At the HSE06 level, the (100) surface of β-RbCrCl3 in C2/m (12.0 Å film) (remark: not the ground state) shows a VBM depth below vacuum of 5.09 eV.

At the HISS level, the (110) facet of Pb3SnSe4 in P4/mmm (12.1 Å film) shows a VBM depth below vacuum of 4.69 eV.

At the WC level, the (100) surface of Cs4RuO4 in I4/m (17.0 Å film) (remark: not the ground state) shows a VBM depth below vacuum of 0.75 eV.

At the HSE06 level, C substituting for B in a sheet of BSe (1 in 32) (remark: doubtful) shows a VBM depth below vacuum of 3.61 eV.

At the r2SCAN level, the (110) surface of YTaN2O in Pmc21 (9.4 Å film) shows a VBM depth below vacuum of 5.99 eV.

According to LDA, the (11-20) facet of KLiTlSb in R3m (4.7 Å film) has a VBM depth below vacuum of 3.90 eV.

At the TASK level, the (010) facet of MgCdS2 in Cm (4.1 Å film) shows a VBM depth below vacuum of 6.69 eV.

At the HISS level, the (11-20) facet of HgInPSe in R3m (12.6 Å film) shows a VBM depth below vacuum of 6.02 eV.

According to HSE06, a (11-20)-oriented slab of Mg2PbS3 (about 8 Å thick (on the ordered crystal's own axes), with Zn for the outermost Pb) has a VBM depth below vacuum of 6.22 eV.

At the PBEsol level, the (010) facet of Sr5SnSe6 in C2/m (19.6 Å film) shows a VBM depth below vacuum of 3.57 eV.

According to r2SCAN, the (010) facet of Cd2Hg2ZnS5 in Cm (4.1 Å film) has a VBM depth below vacuum of 6.03 eV.

According to HSE06, the (010) facet of Ba2ThCu2S5 in C2/m (4.1 Å film) has a VBM depth below vacuum of 4.80 eV.